First-principles data

Within DFT-PBEsol, a sheet of ZrSnSe2Te2 (remark: doubtful) is found to have a mean density of states in a window of roughly ±0.2 eV centred on EF of 0.293 states/eV per atom. Within DFT-PBE, TiPdAlAs (Pmn21) is found to have a volume per atom of 17.1 Å^3/atom. Within DFT (LDA), Co3PtSiGe (Pm) is found to have a mean density of states in a window of roughly ±0.4 eV centred on EF of 0.939 states/eV per atom, a DOS spin polarization near EF of -20.14 % and a largest on-site spin moment of 0.589 μ_B. beta-cristobalite SiO2 (Fd-3m) (-1% isotropic strain within the (111) plane) was studied in Tersoff (force field), where its lowest zone-centre optic mode frequency (negative when imaginary) equals -277.9 1/cm. ZrSiC2 (R3m) (under uniaxial strain of +2.25% in the [0001] direction, other dimensions fixed) was studied in HSE06@PBE, where its calculated direct band gap equals 1.785 eV. Within DFT (r2SCAN), HfZrTiSe6 (P3m1) (remark: doubtful) is found to have a mean density of states in a window of roughly ±0.2 eV centred on EF of 0.380 states/eV per atom. Within PBEsol+SOC, SnTe2 (Fd-3m) is found to have a mean density of states in a window of roughly ±0.4 eV centred on EF of 0.611 states/eV per atom. Within PET-OMAD-S (machine-learned potential), Ta3VO10 (Amm2) (-1.6% isotropic strain within the (001) plane) is found to have a volume per atom of 16.0 Å^3/atom. Within GW (G0W0@PBE), Sr2ZnN2 (I4/mmm) (+2% isotropic strain within the (001) plane) is found to have a calculated Eg of 1.73 eV. Within DFT (r2SCAN), BaAl2HfO6 (P4/mmm) is found to have a mass per unit volume of 7.454 g/cm^3, an average nearest-neighbor distance of 1.990 Å, a unit-cell parameter a of 3.735 Å, a unit-cell edge length c of 7.439 Å and an average distance from the Ba site to its 12 nearest neighbors of 2.780 Å. Within DFT (LDA), FeNiB (Fmmm) (-3% biaxial strain in the (010) plane) is found to have a mean density of states in a window of roughly ±0.2 eV centred on EF of 0.781 states/eV per atom, a DOS spin polarization near EF of -17.78 % and a largest on-site spin moment of 1.835 μ_B. In2GaN2Sb (P3m1) was studied in LAK (remark: doubtful), where its mean density of states in a window of roughly ±0.2 eV centred on EF equals 0.219 states/eV per atom. Within DFT (LDA), LaLuAl2O6 (P4/mmm) is found to have a mass per unit volume of 7.741 g/cm^3, an average nearest-neighbor distance of 1.978 Å, a unit-cell parameter a of 3.679 Å, a unit-cell edge length c of 7.349 Å and an average distance from the Lu site to its 12 nearest neighbors of 2.569 Å. Within revPBE, InGaSb2 (P3m1) is found to have a volume per atom of 33.9 Å^3/atom. Within DFT (r2SCAN), MgAs2O6 (Cmmm) (remark: doubtful: it includes the strain energy of another functional's geometry) is found to have an energy difference ΔE with respect to the P42/mnm ordered configuration of 39.17 meV atom⁻¹. GePbCSn (P3m1) (under an applied pressure of 2 GPa) was studied in rev-vdW-DF2, where its change in cell volume equals -3.506 %.